First-principles data

formula & symmetry & functional & shear modulus (Hill average) [GPa] & Young's modulus (Hill average) [GPa] & Poisson's ratio (Hill average) & longitudinal speed of sound in a polycrystal [km/s] & transverse speed of sound in a polycrystal [km/s] & elastic Debye temperature [K] \\
\hline
Sc4FeSeS2 & P2/m & SevenNet-l3i5 (machine-learned potential) & 36.53 & 94.93 & 0.299 & 5.525 & 2.956 & 369.6 \\